amorphous ternary oxide containing gallium and zinc in a mole ratio of 1 to 5, O atom (bonded to 1 Ga and 3 Zn; 2.74 Å from the defect) at an O vacancy holding two H (charge +2; as one H on metal and a hydroxyl; the missing O was bonded to 2 Ga and 1 Zn; nearest metals Ga at 1.7 Å, Zn at 2.0 Å, Ga at 2.9 Å, Zn at 3.0 Å and Ga at 3.3 Å) by DFT (r2SCAN) (remark: not checked against measurements; a learned potential made the glass; without the cell's charged background, about 0.2 eV higher per unit of positive charge; with the core hole its sign may differ) -> initial-state O 1s binding-energy shift (relative to its element's mean in the defect-free film) 0.48 eV, initial-state O 1s binding-energy shift (relative to the same atom without the defect) 0.08 eV
amorphous Ga-Zn oxide (Ga:Zn = 2:1), O atom (bonded to 2 Ga and 1 Zn; 2.77 Å from the defect) at an O vacancy holding one H (charge +1; as H on metal; the missing O was bonded to 3 Ga; nearest metals Ga at 1.8 Å, Ga at 1.9 Å, Ga at 2.9 Å, Ga at 3.5 Å and Zn at 3.5 Å) by DFT (r2SCAN) (remark: not checked against measurements; a learned potential made the glass; without the cell's charged background, about 0.2 eV higher per unit of positive charge; with the core hole its sign may differ) -> initial-state O 1s binding-energy shift (relative to its element's mean in the defect-free film) -0.11 eV, initial-state O 1s binding-energy shift (relative to the same atom without the defect) 0.17 eV
amorphous In-Ga oxide (In:Ga = 2:1), O atom (bonded to 3 Ga; 2.66 Å from the defect) at an O vacancy holding two H (charge +2; as one H on metal and a hydroxyl; the missing O was bonded to 2 In and 2 Ga; nearest metals Ga at 1.8 Å, Ga at 1.9 Å, In at 2.7 Å, In at 3.2 Å and Ga at 3.5 Å) by DFT (r2SCAN) (remark: not checked against measurements; a learned potential made the glass; includes a lasting rearrangement of the glass; without the cell's charged background, about 0.2 eV higher per unit of positive charge; with the core hole its sign may differ) -> initial-state O 1s binding-energy shift (relative to its element's mean in the defect-free film) 0.58 eV, initial-state O 1s binding-energy shift (relative to the same atom without the defect) 0.16 eV
amorphous In-Ga-Zn-O (In:Ga:Zn = 5:1:3), O atom (bonded to 3 In and 1 Zn; 3.84 Å from the defect) at interstitial H (charge +1; as a hydroxyl; nearest metals Zn at 2.4 Å, Zn at 2.5 Å, Zn at 2.5 Å, In at 2.6 Å and In at 2.7 Å) by DFT (r2SCAN) (remark: not checked against measurements; a learned potential made the glass; the structure isn't a minimum in HSE06; includes a lasting rearrangement of the glass; without the cell's charged background, about 0.2 eV higher per unit of positive charge; with the core hole its sign may differ) -> initial-state O 1s binding-energy shift (relative to its element's mean in the defect-free film) -0.13 eV, initial-state O 1s binding-energy shift (relative to the same atom without the defect) -0.22 eV